Calculated properties

## SiC in F-43m, interstitial B at the Si core of the 90° Shockley partial, Burgers vector 1/6⟨112⟩, line along ⟨110⟩, glide plane (111), core structure: glide set, with the double-period reconstruction, one defect per 12.3 Å of line
HSE06 on r²SCAN geometries results
remark: not checked against measurements
thermodynamically stable defect charge state at the core, midgap Fermi level: 1 e
stable q (bulk site, EF − EV = Eg/2): 3 e
(+1/0) transition level above the bulk valence band maximum for the defect at the dislocation core: 1.90 eV
(0/-1) transition level above the bulk valence band maximum for the defect at the dislocation core: 2.00 eV
bulk defect level (+3/+2) above Ev: 1.39 eV
bulk defect level (+2/+1) above Ev: 1.58 eV

## Ge (germanium) in Fd3̄m, Bi on Ge's site at the Lomer edge dislocation, Burgers vector 1/2⟨110⟩, line along ⟨110⟩, glide plane (001), core structure: 5/7 ring, one defect per 16.1 Å of line
HSE06 on r²SCAN geometries results
remark: not checked against measurements; an electronic state is unsure; the crystal between the cell's cores is strongly sheared
ground-state charge of the core-segregated defect, Fermi level 12% of the gap above the valence band edge: 1 e
most stable charge state in the bulk with the Fermi level 12% of the way up the gap: 1 e